DFT results

Within DFT (r2SCAN), the neutral point defect V_In (site 6 of 7) in As6In7Sb in P1 (calculated in a cell of 28 atoms) is found to have an average outward breathing displacement of the defect's nearest neighbours of -0.389 angstrom and a greatest distance moved by any host atom of 0.519 angstrom.

Within mBJ, GeO8Ti2Zr in Cm is found to have a calculated widest band gap in the vicinity of the Fermi level of 3.373 eV and a calculated energy of the lowest unoccupied state relative to the highest occupied state of 3.373 eV.

the AlRh2Ta (110) surface in P4/mmm (6.1-Å-thick slab) was studied in HSE03, where its E_vac − EF equals 4.65 eV.

Within PET-OMAD-S (machine-learned potential), the point defect Zn_In in AgHfInPd in F-43m (1 in every 8 substituted) is found to have an energy of substitution of 0.22 eV.

Within PET-MAD-S 1.6 (machine-learned potential), BaCa2F18Ti3 in Immm (remark: doubtful: the cell and its end members may not have kept one structure) is found to have a ΔH_mix relative to BaTiF6 (Fm-3m) and CaTiF6 (Fm-3m) of 19.66 meV atom⁻¹.

Within DFT (r2SCAN), AlCrGa2O6 in R3 is found to have a volume of 9.4 A^3/atom.

The neutral point defect V_Zn (5-fold site) in CaSn2Zn2 in P4/nmm (calculated in a cell of 30 atoms) was studied in DFT (PBEsol), where its N(E) within ~0.4 eV of EF equals 0.279 states/eV per atom.

the cubic double perovskite barium holmium tantalate (110) surface (11.9-Å-thick slab) was studied in DFT (PBEsol), where its magnetic moment per atom equals 0.40 μ_B/atom.

Within WC, Ti6AsPO in Cm is found to have a N(E) within ~0.4 eV of EF of 0.690 states/eV per atom and a ΔH_mix relative to Ti6As2O (C2/m) and Ti6P2O (C2/m) of 1.510 meV atom⁻¹.

Within WC, CrHfIrTi in I4/mmm (remark: doubtful: it includes the strain energy of another functional's geometry) is found to have a ΔH_mix relative to Hf2CrIr (P4/mmm) and Ti2CrIr (P4/mmm) of 44.15 meV atom⁻¹.

The point defect Cu_Ge in germanium disulfide in P4_2/nmc (1 in every 8 substituted) was studied in DFT (r2SCAN) (remark: doubtful: the moment doesn't fit the electron count, so bands are partly filled on this k-mesh), where its calculated widest band gap in the vicinity of the Fermi level equals 1.168 eV and its calculated energy of the lowest unoccupied state relative to the highest occupied state equals 0.000 eV. Experiment gives undoped GeS2 (phase not stated) a band gap of 3.4 eV.

Within PET-OMat-S (machine-learned potential), the Sn2SrTe3 (11-20) surface in P-3m1 (4.5-Å-thick slab) is found to have a surface formation energy of 0.19 J m-2.